* MgZnSe2 (space group P-4m2), Sn on Se's site, an ordered alloy: HSE06 PL band width W(300 K) for electron capture by the +1 state 0.43 eV
* MgZn3Se4 (space group P-43m), Bi on Mg's site, an ordered alloy: HSE06 emission FWHM at 300 K for hole capture in charge state 0 0.48 eV
* cubic BAs, vanadium replacing boron: HSE06 (remark: this method missed its lab check on levels) emission FWHM at 300 K for hole capture in charge state -1 0.19 eV
* Al7BN8 (space group Cm), interstitial Ag, an ordered alloy: HSE06 (remark: a lower state may be missing; this method missed its lab check on levels) emission FWHM at 300 K for hole capture in charge state 0 0.83 eV
* Al2SbAs (space group P-4m2), sodium replacing aluminum, alloy with ordered site occupancies: DD-RSH-CAM (remark: may be too deep) PL band width W(300 K) for electron capture by the -1 state 0.26 eV
* zircon (ZrSiO4), phosphorus replacing oxygen: HSE06 (remark: not checked against measurements) emission FWHM at 300 K for hole capture in charge state -1 0.63 eV
* InAl3As4 (space group P-43m), iron replacing indium, alloy with ordered site occupancies: HSE06 (remark: this method missed its lab check on levels) PL band width W(300 K) for electron capture by the 0 state 0.21 eV
* Aurivillius-phase SrBi2Ta2O9 (space group Cmc2_1), palladium at an interstitial site: HSE06 (remark: a lower state may be missing; this method missed its lab check on levels) emission FWHM at 300 K for hole capture in charge state +1 0.73 eV
* Ge4SeS3 (space group P-1), In on Ge's site, an ordered alloy, on the 2i site with 3 S neighbours at a mean 2.44 Å: DD-RSH-CAM (remark: a charge may not be stable; this method missed its lab check on levels) PL band width W(300 K) for electron capture by the 0 state 0.29 eV